Formula; Symmetry; Method; Remark; Result
monoclinic Mo2Si2O7; No. 12; r2SCAN+U; -; "site magnetic moment (max.) 1.77 μB; spontaneous magnetization 0.00 T; ferromagnetic stabilization energy relative to the lowest competing magnetic order -11 meV per magnetic atom"
orthorhombic Mo3N4; No. 58; r2SCAN meta-GGA; -; "site magnetic moment (max.) 0.78 μB; spontaneous magnetization 0.00 T; magnitude of the spin polarisation P at the Fermi energy 0.00 %; ferromagnetic stabilization energy relative to the lowest competing magnetic order -111 meV per magnetic atom"
orthorhombic ErCoSi; No. 62; r2SCAN meta-GGA; 4f moments left out; "site magnetic moment (max.) 0.96 μB; spontaneous magnetization 0.00 T; magnitude of the spin polarisation P at the Fermi energy 0.00 %; ferromagnetic stabilization energy relative to the lowest competing magnetic order -27 meV per magnetic atom"
rhombohedral UMo6S8; No. 148; HSE06 hybrid DFT; -; "site magnetic moment (max.) 1.95 μB; spontaneous magnetization 0.00 T"
tetragonal Mn2Fe2AsSe2; No. 129; r2SCAN meta-GGA; the magnetic order is undecided; "site magnetic moment (max.) 4.46 μB; spontaneous magnetization 0.00 T; magnitude of the spin polarisation P at the Fermi energy 0.00 %; ferromagnetic stabilization energy relative to the lowest competing magnetic order -24 meV per magnetic atom"
rhombohedral LaFeF6; No. 148; r2SCAN+U; -; "site magnetic moment (max.) 4.08 μB; spontaneous magnetization 0.00 T; ferromagnetic stabilization energy relative to the lowest competing magnetic order -2 meV per magnetic atom"
MnZrF6; R-3; r2SCAN+U+rVV10; -; "site magnetic moment (max.) 4.27 μB; spontaneous magnetization 0.00 T; ferromagnetic stabilization energy relative to the lowest competing magnetic order -1 meV per magnetic atom"
orthorhombic Sr3DyMn2O8; No. 38; r2SCAN meta-GGA; "4f moments left out; the magnetic order is undecided"; "site magnetic moment (max.) 2.97 μB; spontaneous magnetization 0.46 T; magnitude of the spin polarisation P at the Fermi energy 100 %; ferromagnetic stabilization energy relative to the lowest competing magnetic order 2 meV per magnetic atom"
La5Ir2B6; R-3m; r2SCAN meta-GGA; the magnetic order is undecided; "site magnetic moment (max.) 0.04 μB; spontaneous magnetization 0.02 T; magnitude of the spin polarisation P at the Fermi energy 39 %"
rhombohedral Ba3Ni2O6; No. 167; r2SCAN+U; the magnetic order is undecided; "site magnetic moment (max.) 1.69 μB; spontaneous magnetization 0.15 T; ferromagnetic stabilization energy relative to the lowest competing magnetic order 0.0 meV per magnetic atom"
monoclinic ZnNi2SeO6; No. 8; r2SCAN+U; -; "site magnetic moment (max.) 1.67 μB; spontaneous magnetization 0.00 T; ferromagnetic stabilization energy relative to the lowest competing magnetic order -6.8 meV per magnetic atom"
orthorhombic Ra6Pt2TlBi; No. 26; r2SCAN+rVV10; -; "site magnetic moment (max.) 0.22 μB; spontaneous magnetization 0.01 T; magnitude of the spin polarisation P at the Fermi energy 28 %; ferromagnetic stabilization energy relative to the lowest competing magnetic order 15 meV per magnetic atom"